Computed values

An O atom (bonded to 2 Ga; to 3 Ga without the defect; 1.71 Å from the defect) at interstitial H (charge -1; as a hydroxyl; nearest metals Zn at 2.3 Å, Ga at 2.3 Å, Ga at 2.5 Å, Ga at 2.6 Å and Zn at 2.9 Å) in amorphous InGaZnO4 was studied in LAK on r2SCAN geometries (remark: such values missed their lab check; a learned potential made the glass; it may ionize in a larger cell; metals trap two of the electrons, and in HSE06 such forms are almost never as stable as charge +1), where its ¹⁷O quadrupole coupling C_Q (eQV_zz/h) equals -4.31 MHz.